Calculated properties

With RPBE//rev-vdW-DF2, we obtain for Al(CH3)F2 adsorbed on the Mo(111) surface (remark: the same calculation in rev-vdW-DF2 missed its lab check on binding energies) a Gibbs free energy change on adsorption (harmonic) at 200 °C and 10 Pa of -0.76 eV, a Gibbs free energy change on adsorption (harmonic) at 300 °C and 10 Pa of -0.48 eV and a Gibbs free energy change on adsorption (harmonic) at 400 °C and 10 Pa of -0.20 eV.

With r2SCAN+rVV10//rev-vdW-DF2, we obtain for HN(CH3)2 adsorbed on the Co/Si-terminated CoSi2(110) surface (remark: the same calculation in rev-vdW-DF2 missed its lab check on binding energies) a Gibbs free energy change on adsorption (harmonic) at 200 °C and 10 Pa of -0.03 eV, a Gibbs free energy change on adsorption (harmonic) at 300 °C and 10 Pa of 0.23 eV and a Gibbs free energy change on adsorption (harmonic) at 400 °C and 10 Pa of 0.48 eV.

With rev-vdW-DF2, we obtain for Ti(C6H6)2 on the Si-terminated C49-TiSi2(021) surface (a < c < b) (remark: this method missed its lab check on binding energies) a Gibbs free energy change on adsorption (harmonic) at 200 °C and 10 Pa of 0.44 eV, a Gibbs free energy change on adsorption (harmonic) at 300 °C and 10 Pa of 0.69 eV and a Gibbs free energy change on adsorption (harmonic) at 400 °C and 10 Pa of 0.95 eV.

Calculations on cyclo[CH2CH2CH2CHCH] adsorbed on Mo/Si-terminated tetragonal MoSi2(110) with rev-vdW-DF2 (remark: this method missed its lab check on binding energies) yield a Gibbs free energy change on adsorption (harmonic) at 200 °C and 10 Pa of 0.17 eV, a Gibbs free energy change on adsorption (harmonic) at 300 °C and 10 Pa of 0.46 eV and a Gibbs free energy change on adsorption (harmonic) at 400 °C and 10 Pa of 0.74 eV.

With optB88-vdW//rev-vdW-DF2, we obtain for cyclo[CH(SiCl3)CHCHCHCH]* on Si-terminated TaSi2(10-12) (remark: the same calculation in rev-vdW-DF2 missed its lab check on binding energies) a Gibbs free energy change on adsorption (harmonic) at 200 °C and 10 Pa of 0.23 eV, a Gibbs free energy change on adsorption (harmonic) at 300 °C and 10 Pa of 0.54 eV and a Gibbs free energy change on adsorption (harmonic) at 400 °C and 10 Pa of 0.85 eV.

Calculations on AlH2(hfac) adsorbed on Rh(111) (hfac: hexafluoroacetylacetonate) with RPBE//rev-vdW-DF2 (remark: the same calculation in rev-vdW-DF2 missed its lab check on binding energies; some starts fell apart, so it may be short-lived) yield a Gibbs free energy change on adsorption (harmonic) at 200 °C and 10 Pa of 0.71 eV, a Gibbs free energy change on adsorption (harmonic) at 300 °C and 10 Pa of 1.03 eV and a Gibbs free energy change on adsorption (harmonic) at 400 °C and 10 Pa of 1.35 eV.

Calculations on WOF2* on Si-terminated t-WSi2(112) with rev-vdW-DF2 (remark: this method missed its lab check on binding energies; some starts fell apart, so it may be short-lived) yield a Gibbs free energy change on adsorption (harmonic) at 200 °C and 10 Pa of -2.04 eV, a Gibbs free energy change on adsorption (harmonic) at 300 °C and 10 Pa of -1.75 eV and a Gibbs free energy change on adsorption (harmonic) at 400 °C and 10 Pa of -1.47 eV.

With optB88-vdW//rev-vdW-DF2, we obtain for CH3 adsorbed on Si-terminated MnP-type RhSi(011) (axes b < a < c) (remark: the same calculation in rev-vdW-DF2 missed its lab check on binding energies) a Gibbs free energy change on adsorption (harmonic) at 200 °C and 10 Pa of -1.41 eV, a Gibbs free energy change on adsorption (harmonic) at 300 °C and 10 Pa of -1.18 eV and a Gibbs free energy change on adsorption (harmonic) at 400 °C and 10 Pa of -0.95 eV.

Calculations on AlH2I adsorbed on the (110) facet of Al3Ta with Al as the terminating layer with optB88-vdW//rev-vdW-DF2 (remark: the same calculation in rev-vdW-DF2 missed its lab check on binding energies) yield a Gibbs free energy change on adsorption (harmonic) at 200 °C and 10 Pa of -0.86 eV, a Gibbs free energy change on adsorption (harmonic) at 300 °C and 10 Pa of -0.58 eV and a Gibbs free energy change on adsorption (harmonic) at 400 °C and 10 Pa of -0.31 eV.

With rev-vdW-DF2, we obtain for ZnF2 adsorbed on the Ru(0001) surface (remark: this method missed its lab check on binding energies) a Gibbs free energy change on adsorption (harmonic) at 200 °C and 10 Pa of -0.68 eV, a Gibbs free energy change on adsorption (harmonic) at 300 °C and 10 Pa of -0.45 eV and a Gibbs free energy change on adsorption (harmonic) at 400 °C and 10 Pa of -0.22 eV.

Calculations on AlFI2 adsorbed on the Al/Co-terminated CoAl(110) surface with rev-vdW-DF2 (remark: this method missed its lab check on binding energies; an adsorbate has partly split; some starts fell apart, so it may be short-lived) yield a Gibbs free energy change on adsorption (harmonic) at 200 °C and 10 Pa of -2.14 eV, a Gibbs free energy change on adsorption (harmonic) at 300 °C and 10 Pa of -1.87 eV and a Gibbs free energy change on adsorption (harmonic) at 400 °C and 10 Pa of -1.60 eV.

Calculations on Al(C2H5)2I adsorbed on Al-terminated θ-CuAl2(001) with RPBE//rev-vdW-DF2 (remark: the same calculation in rev-vdW-DF2 missed its lab check on binding energies) yield a Gibbs free energy change on adsorption (harmonic) at 200 °C and 10 Pa of 0.81 eV, a Gibbs free energy change on adsorption (harmonic) at 300 °C and 10 Pa of 1.08 eV and a Gibbs free energy change on adsorption (harmonic) at 400 °C and 10 Pa of 1.35 eV.

Calculations on CH3CCH on CsCl-structured RuSi(110), mixed Ru/Si termination with rev-vdW-DF2 (remark: this method missed its lab check on binding energies) yield a Gibbs free energy change on adsorption (harmonic) at 200 °C and 10 Pa of -0.45 eV, a Gibbs free energy change on adsorption (harmonic) at 300 °C and 10 Pa of -0.18 eV and a Gibbs free energy change on adsorption (harmonic) at 400 °C and 10 Pa of 0.09 eV.

With optB88-vdW//rev-vdW-DF2, we obtain for ZnI2 adsorbed on Cu(111) (remark: the same calculation in rev-vdW-DF2 missed its lab check on binding energies; an adsorbate has partly split; close to its periodic image, so may depend on the cell's size; some starts fell apart, so it may be short-lived) a Gibbs free energy change on adsorption (harmonic) at 200 °C and 10 Pa of -0.73 eV, a Gibbs free energy change on adsorption (harmonic) at 300 °C and 10 Pa of -0.50 eV and a Gibbs free energy change on adsorption (harmonic) at 400 °C and 10 Pa of -0.26 eV.

With r2SCAN+rVV10//rev-vdW-DF2, we obtain for TiF3 adsorbed on Al-terminated Al3Ti(110) (remark: the same calculation in rev-vdW-DF2 missed its lab check on binding energies; may include the slab's own magnetism) a Gibbs free energy change on adsorption (harmonic) at 200 °C and 10 Pa of -1.36 eV, a Gibbs free energy change on adsorption (harmonic) at 300 °C and 10 Pa of -1.08 eV and a Gibbs free energy change on adsorption (harmonic) at 400 °C and 10 Pa of -0.80 eV.

With optB88-vdW//rev-vdW-DF2, we obtain for Al(CH3CH(CH2)CH3)F2/γ-TiAl(110) (Al termination) (remark: the same calculation in rev-vdW-DF2 missed its lab check on binding energies) a Gibbs free energy change on adsorption (harmonic) at 200 °C and 10 Pa of -0.71 eV, a Gibbs free energy change on adsorption (harmonic) at 300 °C and 10 Pa of -0.43 eV and a Gibbs free energy change on adsorption (harmonic) at 400 °C and 10 Pa of -0.15 eV.

With rev-vdW-DF2, we obtain for SiCl3F adsorbed on the (10-12) facet of NbSi2 with Si as the terminating layer (remark: this method missed its lab check on binding energies) a Gibbs free energy change on adsorption (harmonic) at 200 °C and 10 Pa of 0.82 eV, a Gibbs free energy change on adsorption (harmonic) at 300 °C and 10 Pa of 1.06 eV and a Gibbs free energy change on adsorption (harmonic) at 400 °C and 10 Pa of 1.29 eV.

With r2SCAN+rVV10//rev-vdW-DF2, we obtain for SiCl3OCH(CH2N(CH3)2)(CH3) on Ni/Si-terminated NiSi(111) (remark: the same calculation in rev-vdW-DF2 missed its lab check on binding energies) a Gibbs free energy change on adsorption (harmonic) at 200 °C and 10 Pa of -0.17 eV, a Gibbs free energy change on adsorption (harmonic) at 300 °C and 10 Pa of 0.14 eV and a Gibbs free energy change on adsorption (harmonic) at 400 °C and 10 Pa of 0.44 eV.

Calculations on SiF(CH3)3 adsorbed on the Ir(111) surface with r2SCAN+rVV10//rev-vdW-DF2 (remark: the same calculation in rev-vdW-DF2 missed its lab check on binding energies) yield a Gibbs free energy change on adsorption (harmonic) at 200 °C and 10 Pa of 0.55 eV, a Gibbs free energy change on adsorption (harmonic) at 300 °C and 10 Pa of 0.77 eV and a Gibbs free energy change on adsorption (harmonic) at 400 °C and 10 Pa of 0.98 eV.

With r2SCAN+rVV10//rev-vdW-DF2, we obtain for SiF2 adsorbed at the Ni-terminated (100) face of δ-Ni2Si, with axes b < a < c (remark: the same calculation in rev-vdW-DF2 missed its lab check on binding energies) a Gibbs free energy change on adsorption (harmonic) at 200 °C and 10 Pa of -1.46 eV, a Gibbs free energy change on adsorption (harmonic) at 300 °C and 10 Pa of -1.21 eV and a Gibbs free energy change on adsorption (harmonic) at 400 °C and 10 Pa of -0.96 eV.

Calculations on CH2CHCCH adsorbed on the Al/Ir-terminated IrAl(110) surface with rev-vdW-DF2 (remark: this method missed its lab check on binding energies) yield a Gibbs free energy change on adsorption (harmonic) at 200 °C and 10 Pa of -1.44 eV, a Gibbs free energy change on adsorption (harmonic) at 300 °C and 10 Pa of -1.13 eV and a Gibbs free energy change on adsorption (harmonic) at 400 °C and 10 Pa of -0.82 eV.